Calculated properties

Pd7Bi3 in C2/m; r2SCAN meta-GGA; ρλ product along the least favorable axis: 19.8 ×10⁻¹⁶ Ω m²
MgZrZnGa in Pmmm; r2SCAN meta-GGA; ρλ product along the least favorable axis: 19.8 ×10⁻¹⁶ Ω m²
Ca2NiPt3Al4 in P-4m2; r2SCAN meta-GGA; ρλ product along the least favorable axis: 27.4 ×10⁻¹⁶ Ω m²
SrPd3As2 in C2/m; r2SCAN meta-GGA; ρλ product along the least favorable axis: 41.1 ×10⁻¹⁶ Ω m²
In5Ga4Sn2 in C2/m; r2SCAN meta-GGA; ρλ product along the least favorable axis: 20.8 ×10⁻¹⁶ Ω m²
La2Ru3Ir in R-3m; r2SCAN meta-GGA; ρλ product along the least favorable axis: 17.7 ×10⁻¹⁶ Ω m²
Sr2AuZn7 in P-4m2; r2SCAN meta-GGA; ρλ product along the least favorable axis: 19.8 ×10⁻¹⁶ Ω m²
Zr2Mn3Ru in P6_3/mmc; r2SCAN meta-GGA; ρλ product along the least favorable axis: 24.6 ×10⁻¹⁶ Ω m²
Ti6Sn2Si in P-62m; r2SCAN meta-GGA; ρλ product along the least favorable axis: 74.0 ×10⁻¹⁶ Ω m²
LaYMn2Si4 in Pm; r2SCAN meta-GGA; ρλ product along the least favorable axis: 38.0 ×10⁻¹⁶ Ω m²
LiV4Ru5 in P4/mmm; r2SCAN meta-GGA; ρλ product along the least favorable axis: 46.3 ×10⁻¹⁶ Ω m²; spin polarisation of the current: 2 %
Ti6Pd5Zn in Cmmm; r2SCAN meta-GGA; ρλ product along the least favorable axis: 12.5 ×10⁻¹⁶ Ω m²
Ho2Rh3Ge5 in Ibam; r2SCAN meta-GGA; ρλ product along the least favorable axis: 34.0 ×10⁻¹⁶ Ω m²
Zr3Pd4P3 in Pnma; r2SCAN meta-GGA; ρλ product along the least favorable axis: 54.1 ×10⁻¹⁶ Ω m²
Y2Pd2Pt4P in I4/mmm; r2SCAN meta-GGA; ρλ product along the least favorable axis: 40.9 ×10⁻¹⁶ Ω m²
NaBaRh4P4 in Cmmm; r2SCAN meta-GGA; ρλ product along the least favorable axis: 31.8 ×10⁻¹⁶ Ω m²
Y4PtS3 in Cmmm; r2SCAN meta-GGA; ρλ product along the least favorable axis: 29.9 ×10⁻¹⁶ Ω m²
La6Ge2AsS3 in C2/m; r²SCAN+rVV10; ρλ product along the least favorable axis: 50.1 ×10⁻¹⁶ Ω m²
Ba2Zn3 in Cmce; r2SCAN meta-GGA; ρλ product along the least favorable axis: 29.7 ×10⁻¹⁶ Ω m²
HfZr3Fe4 in P4/mmm; r2SCAN meta-GGA; ρλ product along the least favorable axis: 23.8 ×10⁻¹⁶ Ω m²
Ca2ZnAl in P4/mmm; r2SCAN meta-GGA; ρλ product along the least favorable axis: 16.4 ×10⁻¹⁶ Ω m²
SrMg2Au4 in I4/mmm; r2SCAN meta-GGA; ρλ product along the least favorable axis: 21.4 ×10⁻¹⁶ Ω m²
TaWTe4 in Pmn2_1; r²SCAN+rVV10; ρλ product along the least favorable axis: 100 ×10⁻¹⁶ Ω m²
Ni8Si2As in Immm; r2SCAN meta-GGA; ρλ product along the least favorable axis: 22.4 ×10⁻¹⁶ Ω m²
Ba4BiOTe in Cmcm; r²SCAN+rVV10; ρλ product along the least favorable axis: 76.9 ×10⁻¹⁶ Ω m²
Y3Pd4Sn in Pm; r2SCAN meta-GGA; ρλ product along the least favorable axis: 26.4 ×10⁻¹⁶ Ω m²
Y3Mg3PtCuAu in P-6; r2SCAN meta-GGA; ρλ product along the least favorable axis: 19.5 ×10⁻¹⁶ Ω m²
Y2AuB2 in Cmmm; r2SCAN meta-GGA; ρλ product along the least favorable axis: 15.5 ×10⁻¹⁶ Ω m²; spin polarisation of the current: 4 %
Ni8Si in I4/mmm; r2SCAN meta-GGA; ρλ product along the least favorable axis: 7.86 ×10⁻¹⁶ Ω m²; spin polarisation of the current: 38 %
Mg4Zr in I4/mmm; r2SCAN meta-GGA; ρλ product along the least favorable axis: 27.6 ×10⁻¹⁶ Ω m²
Sc2CrCo3 in P6_3/mmc; r2SCAN meta-GGA; ρλ product along the least favorable axis: 25.1 ×10⁻¹⁶ Ω m²; spin polarisation of the current: 3 %
Sr2MgAg2 in P4/mbm; r2SCAN meta-GGA; ρλ product along the least favorable axis: 19.6 ×10⁻¹⁶ Ω m²